1. interstitial O in amorphous In-Ga-Zn oxide (In:Ga:Zn = 2:1:3), at a site where it rests at charge 0 as a peroxide ion, with O bonded to Zn at 2.14 Å, In at 2.27 Å, In at 2.34 Å, and O bonded to Zn at 2.06 Å, Zn at 2.07 Å, Ga at 2.23 Å: r2SCAN (remark: a learned potential made the glass; not checked against measurements, and a related check on crystals missed; the RPA puts such levels lower in energy; one site in one model; includes a lasting rearrangement of the glass) charge-state transition level (0/−2) under the CBM 0.00 eV
2. C substituting for Si close to the interface between SiO2 and 4H-SiC(1-100), 2.0 Å into the 4H-SiC from interface 1, at a site bonded to 4 C, Fermi level at the VBM of 4H-SiC, against graphite and Si: HISS (remark: one site in one model; not checked against measurements) formation energy of the +1 charge state 4.02 eV, formation energy of the 0 charge state 4.81 eV, formation energy of the -1 charge state 8.20 eV, formation energy of the -2 charge state 12.22 eV